Computed values

At the DFT-LDA level, Mg4SiGeO8 [F-43m] shows an average volume per atom of 9.5 Å3/atom.
According to rVV10, InGa3Te2Se2 [R3m] (-0.5% biaxial strain in the (0001) plane) has an average volume per atom of 29.5 Å3/atom.
According to HSE06 hybrid DFT, TiV2Ga3 [Cmmm] (-2.4% uniaxial strain along [010]) has an average volume per atom of 14.2 Å3/atom.
According to PET-OMat-S (machine-learned potential), CuRuMo2 [Fm-3m] has an average volume per atom of 14.5 Å3/atom.
According to r2SCAN meta-GGA, ordered PbSnTeS0.5Se0.5 [Cm] has an average volume per atom of 30.9 Å3/atom.
According to r2SCAN meta-GGA, Ca10MgCd [I4/mmm] has an average volume per atom of 38.6 Å3/atom.
According to GGA-PBEsol, Al6Si5 [R-3c] has an average volume per atom of 19.0 Å3/atom.
At the r2SCAN-L level, Mg2PtSn [P63/mmc] shows an average volume per atom of 19.6 Å3/atom.